Relaxed structures from a DFT study of P on Ga's site at the Ga core of the 90° Shockley partial in GaAs (F-43m)

They can include metastable forms and reference structures, such as a clean host or a free molecule. Learned potentials proposed many of the starting structures, and made any amorphous part.

The defect in the dipole's cell (As288Ga287P), relaxed in r2SCAN:
576
Lattice="19.6274 -19.6999 0.0151 21.968 19.6999 -0.0305 0 0 16.0337" pbc="T T T"
As 15.681 -13.534 0.015
As 22.619 -13.534 0.006
Ga 18.001 -12.709 0.015
As 10.988 -10.247 0.027
As 17.972 -10.25 0.02
As 24.878 -10.231 0.002
Ga 13.325 -9.417 0.008
Ga 20.291 -9.432 0.014
As 13.365 -6.952 0.014
As 20.329 -6.974 0.019
As 27.204 -6.991 0.003
Ga 22.645 -6.15 0.01
Ga 29.507 -6.204 0.021
Ga 8.666 -6.078 0.017
Ga 15.711 -6.142 0.017
As 15.844 -3.688 0.044
As 22.77 -3.69 0.009
As 29.563 -3.746 0.014
Ga 18.197 -2.871 0.015
Ga 25.088 -2.862 -0.002
As 18.536 -0.426 0.012
Ga 1.095 0.418 0.007
Ga 20.855 0.423 -0.009
As 35.442 2.827 0.003
As 21.144 2.873 -0.001
As 14.348 2.97 -0.007
Ga 16.63 3.736 0.006
Ga 23.474 3.714 -0.004
Ga 37.755 3.71 -0.013
As 30.603 6.111 0.032
As 16.706 6.173 0.007
As 23.589 6.17 -0.001
Ga 19 6.984 0
Ga 25.919 6.991 0.003
Ga 32.94 6.964 0.003
As 12.133 9.402 -0.012
As 19.023 9.432 0.003
As 25.964 9.457 -0.003
Ga 14.429 10.197 0.026
Ga 21.32 10.262 -0.007
Ga 28.294 10.294 0.012
As 21.282 12.718 -0.013
As 28.289 12.774 -0.008
Ga 16.687 13.459 -0.01
Ga 23.585 13.545 -0.017
Ga 18.846 16.797 -0.025
As 3.438 -0.407 0.052
Ga 30.586 3.624 0.086
As 14.404 12.637 0.069
Ga 31.872 -3.018 0.216
Ga 13.895 0.576 0.271
As 32.428 -0.628 0.724
Ga 11.631 0.531 1.259
As 34.721 -0.618 1.739
As 12.444 -3.703 1.914
Ga 24.329 0.429 1.936
As 10.954 2.876 1.868
Ga 8.703 7.007 1.941
As 16.978 -16.818 2.01
Ga 19.282 -15.983 2.011
As 19.168 -13.532 2.015
As 26.04 -13.496 1.984
Ga 14.475 -12.745 2.022
Ga 21.473 -12.711 2.01
As 14.471 -10.268 2.026
As 21.44 -10.257 2.014
As 28.306 -10.261 1.988
Ga 30.616 -9.514 2.001
Ga 9.831 -9.365 2.032
Ga 16.804 -9.434 2.029
Ga 23.741 -9.429 2.01
As 30.606 -7.086 2.009
As 16.847 -6.967 2.039
As 23.771 -6.978 2.013
As 9.889 -6.871 2.026
Ga 19.183 -6.151 2.027
Ga 26.076 -6.174 2.005
As 5.048 -3.656 1.993
As 19.317 -3.691 2.035
As 26.17 -3.717 2.003
Ga 35.104 -3.038 2.006
Ga 21.65 -2.857 2.01
Ga 28.472 -2.932 2.015
Ga 7.372 -2.756 2.044
As 28.791 -0.474 1.951
As 21.976 -0.408 1.991
Ga 4.639 0.431 2.04
Ga 17.492 0.399 2.045
Ga 39.266 0.43 1.965
As 4.226 2.877 1.986
As 17.716 2.858 2.008
As 24.639 2.877 1.989
Ga 34.153 3.577 2.009
Ga 20.018 3.696 2.006
Ga 27.01 3.677 1.998
Ga 6.475 3.767 1.952
Ga 13.194 3.789 1.964
As 27.093 6.147 2
As 34.102 6.077 1.998
As 13.261 6.214 1.998
As 20.129 6.152 2.004
Ga 15.566 6.969 2.01
Ga 22.437 6.99 2.002
Ga 29.44 6.956 2.041
As 15.578 9.407 2.025
As 22.477 9.448 1.999
As 29.476 9.447 2.014
Ga 17.868 10.232 2.007
Ga 24.793 10.279 1.998
As 17.831 12.681 2.005
As 24.772 12.741 1.988
Ga 20.115 13.52 1.993
Ga 27.093 13.582 1.995
As 20.002 15.974 1.978
Ga 22.281 16.816 1.97
As 21.951 19.272 1.972
Ga 32.891 -6.307 2.115
Ga 12.292 -6.1 2.064
Ga 14.759 -2.888 2.102
As 15.217 -0.445 2.069
As 31.707 2.774 2.138
As 32.853 -3.875 2.239
As 7.031 -0.312 2.158
Ga 31.034 0.399 2.454
As 11.762 -0.412 3.602
Ga 11.322 -2.83 3.872
As 38.069 -0.432 3.906
Ga 27.646 0.408 3.905
Ga 35.687 0.415 3.876
Ga 9.86 3.784 3.901
As 9.847 6.219 3.931
As 20.434 -16.823 4.012
Ga 22.724 -15.991 4.012
As 15.676 -13.546 4.023
As 22.615 -13.541 4.013
Ga 17.998 -12.719 4.019
Ga 24.904 -12.716 4.004
As 10.989 -10.261 4.031
As 17.974 -10.261 4.026
As 24.864 -10.271 4.01
Ga 27.161 -9.48 3.998
Ga 20.291 -9.439 4.02
As 20.333 -6.982 4.025
As 27.159 -7.046 4.009
Ga 29.468 -6.337 4.013
Ga 22.644 -6.15 4.016
Ga 8.688 -5.99 4.013
As 29.46 -3.921 4.003
As 36.234 -3.772 4.028
As 22.767 -3.695 4.014
As 8.754 -3.487 3.986
Ga 3.797 -2.872 3.994
Ga 25.079 -2.874 4.004
As 3.439 -0.419 3.992
As 25.349 -0.42 3.978
Ga 1.121 0.423 3.979
Ga 14.05 0.382 4.031
Ga 20.878 0.423 4.03
As 28.148 2.832 4.025
As 14.283 2.857 3.951
As 21.158 2.873 4.006
As 35.412 2.858 3.996
As 7.568 3.006 3.972
Ga 16.577 3.676 4.001
Ga 23.488 3.706 3.998
Ga 37.751 3.698 3.978
As 16.68 6.131 4.011
As 23.598 6.168 4.001
Ga 32.94 6.949 4.011
Ga 12.136 7.007 3.998
Ga 18.979 6.958 4.005
Ga 25.928 6.993 4.001
As 12.129 9.435 4.008
As 19.012 9.41 4.006
As 25.975 9.463 3.998
Ga 14.438 10.187 4.037
Ga 21.31 10.25 4.002
Ga 28.306 10.309 4.008
As 21.276 12.706 3.995
As 28.319 12.792 3.992
Ga 16.687 13.477 4.017
Ga 23.578 13.535 3.988
As 23.464 15.989 3.97
Ga 18.847 16.816 3.974
Ga 13.332 -9.438 4.057
As 13.38 -6.979 4.076
Ga 15.715 -6.129 4.066
As 15.879 -3.668 4.122
Ga 18.223 -2.858 4.07
As 18.537 -0.409 4.085
Ga 30.567 3.615 4.133
As 30.596 6.101 4.073
As 14.422 12.617 4.078
Ga 31.669 -3.046 4.243
Ga 8.072 0.619 4.253
As 31.154 -0.641 4.77
Ga 10.313 0.57 5.286
As 28.852 -0.622 5.764
As 34.772 -0.482 5.923
Ga 39.243 0.419 5.919
As 10.941 2.9 5.883
As 21.967 19.284 5.947
As 16.954 -16.826 6.016
Ga 19.266 -15.996 6.015
As 19.158 -13.541 6.026
As 26.041 -13.5 6.017
Ga 14.517 -12.725 6.041
Ga 21.465 -12.72 6.019
As 14.505 -10.269 6.05
As 21.431 -10.265 6.026
As 28.31 -10.266 5.999
Ga 30.611 -9.49 6.028
Ga 9.824 -9.387 6.031
Ga 16.829 -9.436 6.04
Ga 23.731 -9.438 6.013
As 30.604 -7.059 6.039
As 23.756 -6.989 6.022
As 9.838 -6.896 6.024
Ga 19.207 -6.157 6.039
Ga 26.061 -6.202 6.015
Ga 12.196 -6.062 6.044
As 26.129 -3.755 6.018
As 5.012 -3.694 5.989
As 12.252 -3.575 6.037
Ga 28.427 -3.027 5.989
Ga 21.681 -2.863 6.035
Ga 35.076 -2.947 6.014
Ga 7.329 -2.812 5.96
As 6.75 -0.403 6.05
As 21.995 -0.415 6.027
Ga 4.469 0.416 6.028
Ga 24.31 0.441 6.004
As 4.23 2.879 5.999
As 17.695 2.86 6.012
As 24.622 2.886 6.011
Ga 13.228 3.702 5.962
Ga 20.011 3.685 6.006
Ga 26.977 3.703 6.003
Ga 34.23 3.691 6.038
Ga 6.493 3.761 6.002
As 20.123 6.145 6.009
As 13.255 6.153 5.987
As 27.079 6.164 6.014
As 34.154 6.153 6.015
Ga 8.709 6.994 5.952
Ga 15.553 6.951 6.016
Ga 22.434 6.976 6.004
Ga 29.422 6.978 6.049
As 15.574 9.394 6.037
As 22.471 9.435 6.004
As 29.461 9.455 6.021
Ga 17.868 10.216 6.01
Ga 24.786 10.26 6.001
As 17.839 12.662 6.007
As 24.755 12.719 5.992
Ga 20.116 13.527 5.996
Ga 27.072 13.551 5.985
As 20.005 15.985 5.98
Ga 22.287 16.825 5.972
As 16.88 -6.981 6.051
Ga 32.899 -6.296 6.092
As 19.361 -3.704 6.055
Ga 14.665 -2.795 6.093
Ga 17.326 0.414 6.074
As 32.866 -3.861 6.172
As 14.933 -0.339 6.189
As 31.904 2.824 6.152
Ga 32.547 0.442 6.46
As 10.194 -0.394 7.61
Ga 10.822 -2.778 7.92
As 25.511 -0.419 7.945
Ga 27.901 0.42 7.901
Ga 35.924 0.39 7.878
Ga 9.873 3.762 7.901
As 20.424 -16.825 8.018
Ga 22.714 -15.993 8.011
As 15.683 -13.542 8.047
As 22.62 -13.537 8.019
Ga 18.003 -12.713 8.037
Ga 24.901 -12.672 8.006
As 17.977 -10.255 8.049
As 10.984 -10.248 8.043
As 24.878 -10.231 8.015
Ga 13.321 -9.419 8.039
Ga 20.295 -9.435 8.037
Ga 27.184 -9.438 8.001
As 20.335 -6.978 8.049
As 27.204 -6.99 8.018
As 13.362 -6.947 8.033
Ga 22.649 -6.15 8.034
Ga 29.508 -6.204 8.037
Ga 8.599 -6.114 8.022
Ga 15.712 -6.143 8.045
As 36.224 -3.799 8
As 8.503 -3.658 7.998
As 22.779 -3.691 8.044
As 29.564 -3.745 8.031
Ga 3.805 -2.865 8
Ga 18.2 -2.87 8.043
Ga 25.095 -2.862 8.024
As 18.534 -0.425 8.026
As 38.218 -0.439 7.956
Ga 1.094 0.416 8.018
Ga 7.902 0.402 8.03
Ga 20.854 0.422 8.008
As 35.44 2.826 8.02
As 7.624 2.882 7.978
As 21.141 2.871 8.016
As 28.185 2.86 7.985
As 14.359 2.996 8.002
Ga 16.641 3.747 8.016
Ga 23.471 3.709 8.013
Ga 37.754 3.704 8.01
As 30.602 6.109 8.048
As 9.841 6.197 7.95
As 16.711 6.182 8.022
As 23.582 6.164 8.015
Ga 12.138 6.973 7.987
Ga 19.004 6.988 8.015
Ga 25.911 6.978 8.018
Ga 32.94 6.963 8.019
As 12.134 9.404 8.002
As 19.024 9.435 8.018
As 25.948 9.439 8.013
Ga 14.43 10.198 8.041
Ga 21.32 10.263 8.008
Ga 28.274 10.265 8.023
As 21.28 12.718 8.002
As 28.248 12.729 8.002
Ga 16.688 13.459 8.005
Ga 23.582 13.543 7.995
As 23.469 15.998 7.978
Ga 18.844 16.796 7.986
As 15.841 -3.687 8.057
As 3.433 -0.415 8.06
Ga 30.585 3.624 8.103
As 14.405 12.638 8.084
Ga 31.873 -3.018 8.232
Ga 13.896 0.611 8.271
As 32.428 -0.628 8.741
Ga 11.645 0.608 9.282
As 34.722 -0.619 9.756
As 12.233 -3.564 9.904
As 10.965 2.927 9.894
Ga 6.478 3.767 9.947
Ga 8.701 7.012 9.947
As 16.978 -16.823 10.029
Ga 19.281 -15.986 10.025
As 19.171 -13.536 10.033
As 26.04 -13.496 9.992
Ga 14.471 -12.738 10.047
Ga 21.476 -12.714 10.024
As 21.445 -10.261 10.033
As 28.306 -10.257 10.001
Ga 30.617 -9.514 10.017
Ga 9.818 -9.383 10.049
Ga 23.745 -9.43 10.026
As 30.608 -7.085 10.026
As 23.777 -6.98 10.032
As 9.829 -6.891 10.03
Ga 19.178 -6.15 10.05
Ga 26.081 -6.176 10.023
Ga 12.181 -6.045 9.995
As 5.006 -3.669 10.017
As 26.178 -3.718 10.025
Ga 35.106 -3.038 10.021
Ga 21.64 -2.856 10.037
Ga 28.478 -2.932 10.035
Ga 7.323 -2.79 10.025
Ga 14.68 -2.811 10.032
As 28.793 -0.474 9.968
As 21.972 -0.409 10.009
Ga 4.621 0.429 10.046
Ga 24.328 0.428 9.954
Ga 39.263 0.426 9.979
As 4.227 2.878 9.998
As 17.715 2.866 10.023
As 24.636 2.875 10.007
Ga 34.154 3.577 10.026
Ga 20.018 3.697 10.023
Ga 27.008 3.673 10.016
Ga 13.208 3.814 9.978
As 27.088 6.142 10.017
As 34.101 6.079 10.016
As 13.269 6.233 10.014
As 20.127 6.152 10.02
Ga 15.574 6.978 10.026
Ga 22.434 6.986 10.019
As 15.581 9.414 10.042
As 22.471 9.444 10.016
As 29.463 9.436 10.029
Ga 17.87 10.236 10.024
Ga 24.785 10.271 10.015
As 17.831 12.683 10.022
As 24.757 12.731 10.004
Ga 20.116 13.52 10.009
Ga 27.073 13.571 10.004
As 19.995 15.973 9.99
Ga 22.272 16.815 9.977
As 21.945 19.27 9.981
As 14.465 -10.252 10.056
Ga 16.803 -9.429 10.051
As 16.84 -6.961 10.068
Ga 32.892 -6.307 10.131
As 19.298 -3.69 10.067
As 15.207 -0.401 10.078
Ga 17.499 0.408 10.056
Ga 29.436 6.948 10.058
As 6.997 -0.337 10.161
As 31.707 2.775 10.156
As 32.855 -3.875 10.256
Ga 31.036 0.399 10.472
As 11.754 -0.355 11.612
Ga 11.141 -2.727 11.939
As 38.069 -0.433 11.925
Ga 27.647 0.408 11.923
Ga 35.688 0.414 11.894
Ga 9.847 3.819 11.914
As 9.843 6.245 11.947
As 20.43 -16.822 12.026
Ga 22.719 -15.988 12.02
As 15.678 -13.546 12.038
As 22.616 -13.54 12.027
Ga 18.001 -12.719 12.035
Ga 24.905 -12.714 12.014
As 10.983 -10.254 12.048
As 17.976 -10.261 12.043
As 24.867 -10.271 12.025
Ga 27.164 -9.481 12.014
Ga 20.294 -9.441 12.036
As 20.334 -6.984 12.041
As 27.164 -7.047 12.027
Ga 29.472 -6.338 12.031
Ga 22.646 -6.153 12.032
Ga 8.66 -5.995 12.028
As 29.466 -3.922 12.022
As 36.234 -3.772 12.046
As 22.767 -3.697 12.031
As 8.665 -3.485 11.998
Ga 3.75 -2.872 11.999
Ga 25.08 -2.875 12.021
As 3.416 -0.417 11.998
As 25.349 -0.42 11.995
Ga 1.105 0.424 11.99
Ga 20.872 0.42 12.047
As 28.149 2.832 12.043
As 14.283 2.869 11.969
As 21.152 2.872 12.024
As 35.413 2.857 12.013
As 7.555 3.03 11.978
Ga 16.58 3.68 12.02
Ga 23.484 3.704 12.015
Ga 37.751 3.697 11.994
As 16.68 6.135 12.029
As 23.595 6.166 12.018
Ga 12.139 7.012 12.017
Ga 18.98 6.958 12.024
Ga 25.925 6.99 12.018
Ga 32.942 6.951 12.029
As 12.131 9.439 12.026
As 19.011 9.41 12.024
As 25.969 9.46 12.016
Ga 21.308 10.248 12.021
Ga 28.3 10.304 12.024
As 21.271 12.703 12.014
As 28.3 12.789 12.006
Ga 16.688 13.477 12.034
Ga 23.573 13.53 12.007
As 23.433 15.983 11.984
Ga 18.847 16.815 11.991
Ga 13.302 -9.366 12.053
As 13.309 -6.862 12.057
Ga 15.674 -6.102 12.07
As 15.735 -3.635 12.108
Ga 18.141 -2.848 12.07
As 18.522 -0.407 12.101
Ga 14.05 0.399 12.06
As 30.597 6.104 12.092
Ga 14.44 10.189 12.055
As 14.423 12.618 12.096
Ga 8.016 0.637 12.221
Ga 30.569 3.617 12.151
Ga 31.673 -3.045 12.261
As 31.156 -0.64 12.788
Ga 10.259 0.658 13.206
As 28.853 -0.622 13.781
Ga 7.226 -2.77 13.917
As 34.774 -0.482 13.942
Ga 39.243 0.418 13.938
As 10.927 2.936 13.897
As 16.955 -16.827 14.031
Ga 19.266 -15.995 14.032
As 19.16 -13.541 14.041
As 26.036 -13.488 14.032
Ga 14.511 -12.703 14.041
Ga 21.467 -12.721 14.035
As 21.433 -10.266 14.042
As 28.31 -10.262 14.02
As 14.492 -10.238 14.036
Ga 30.612 -9.49 14.047
Ga 16.822 -9.424 14.044
Ga 23.734 -9.441 14.029
As 16.861 -6.966 14.045
As 23.759 -6.992 14.037
As 9.818 -6.901 14.033
Ga 19.193 -6.153 14.044
Ga 26.064 -6.204 14.032
As 26.132 -3.757 14.033
As 4.954 -3.695 13.994
As 19.324 -3.698 14.043
Ga 28.429 -3.027 14.005
Ga 21.658 -2.863 14.035
Ga 35.078 -2.946 14.033
As 6.708 -0.364 14.039
As 21.989 -0.416 14.041
Ga 4.429 0.429 14.033
Ga 24.307 0.44 14.019
As 4.215 2.889 14.013
As 17.692 2.864 14.033
As 24.62 2.886 14.028
Ga 13.229 3.7 13.986
Ga 20.011 3.687 14.026
Ga 26.976 3.703 14.021
Ga 6.474 3.777 14.008
As 20.123 6.146 14.028
As 13.255 6.152 14.007
As 27.078 6.165 14.031
As 34.155 6.156 14.031
Ga 8.707 6.999 13.975
Ga 15.552 6.95 14.035
Ga 22.434 6.977 14.023
As 22.471 9.435 14.023
As 29.457 9.458 14.039
Ga 17.868 10.215 14.029
Ga 24.786 10.26 14.021
As 17.839 12.662 14.026
As 24.756 12.719 14.013
Ga 20.116 13.526 14.016
Ga 27.073 13.554 14.008
As 20.001 15.984 14.001
Ga 22.281 16.827 13.995
As 21.967 19.286 13.967
Ga 9.819 -9.397 14.053
As 30.606 -7.059 14.058
Ga 32.9 -6.296 14.11
Ga 12.14 -6.033 14.102
As 12.094 -3.503 14.101
Ga 17.332 0.418 14.098
Ga 34.233 3.693 14.055
Ga 29.42 6.979 14.068
As 15.574 9.394 14.056
As 32.868 -3.861 14.191
Ga 14.603 -2.761 14.163
As 14.931 -0.324 14.212
As 31.907 2.826 14.17
Ga 32.549 0.443 14.477
As 10.112 -0.317 15.507
As 8.454 -3.578 15.919
P 10.629 -2.595 15.927
Ga 27.9 0.42 15.916
Ga 35.926 0.391 15.897
Ga 9.865 3.763 15.93
As 20.423 -16.824 16.037
Ga 22.711 -15.989 16.033
Ga 24.9 -12.673 16.03
Ga 27.184 -9.439 16.023
As 36.226 -3.799 16.02
Ga 3.802 -2.855 16.028
As 25.509 -0.419 15.959
As 38.221 -0.439 15.976
Ga 7.832 0.454 16.024
As 7.602 2.917 15.991
As 28.186 2.86 16.001
As 9.838 6.198 15.973
Ga 12.137 6.97 16.008
As 23.469 16.001 16.001
